r2SCAN+rVV10 run on OH-terminated α-cristobalite SiO2(101) with 4.9 single Si-OH groups per nm², band of the skeletal bend at CH bonded to two C and Ru (mixed with the bend of CH bonded to two C and Ru; skeletal bend at Ru bonded to five C and two O; the higher in wavenumber of 2 such; one mode per cell) at the reacting site before the step O-Ru(EtCp)* + N2H4 → O-Ru(NHNH2)* + EtCpH (earlier: Ru(EtCp)(dmpd) binds at O-H and loses dmpd as Hdmpd; dmpd = 2,4-dimethylpentadienyl), lateral cell size 1.6 nm² (remark: such values missed their lab check in r2SCAN+rVV10) finished: harm. freq. = 824 cm^-1